Computed values

compound; symmetry; system; functional; remark; result
SrTa4O11; P6_322, hexagonal; phosphorus atom occupying an oxygen lattice site (PO) (site 2 of 3), 1 in 22; SevenNet-l3i5 (machine-learned potential); -; substitution energy 6.54 eV
MoRu4Ni3; Pmm2, orthorhombic; cobalt atom occupying a ruthenium lattice site (CoRu) (next to 4 Mo, 4 Ni and 4 Ru), 1 in 16; HSE06; -; density of states within about 0.4 eV of the Fermi energy 0.743 states/eV per atom
Cu5Sb (010) surface; C2/m, monoclinic; 5.6 Å film; HSE06; -; density of states within about 0.2 eV of the Fermi energy 0.240 states/eV per atom
YHfTiRh3; I4/mmm, tetragonal; -; PBEsol; -; "density of states within about 0.4 eV of the Fermi energy 0.814 states/eV per atom; excess enthalpy over a mechanical mixture of P4/mmm YHf2Rh3 and P4/mmm YTi2Rh3 12.42 meV/atom"
Fe3CoNi; P4mm; (110) surface, 3.5 Å film; HSE06; doubtful; electron spin polarization in an energy window around EF -8.94 %
NiCu2Si; I-4m2, tetragonal; neutral copper-on-nickel antisite defect (CuNi), 32-atom cell, from the pure elements; LDA; doubtful: it includes the strain energy of another functional's geometry; ΔEf 0.43 eV
Pd2Si; P4/nmm, tetragonal; neutral palladium-site vacancy (VPd) (9-fold site), 24-atom cell, Si-rich; PBEsol; -; ΔEf 1.02 eV
Ba15LaBi4Se8; Pm, monoclinic; -; WC; -; density of states within about 0.4 eV of the Fermi energy 0.670 states/eV per atom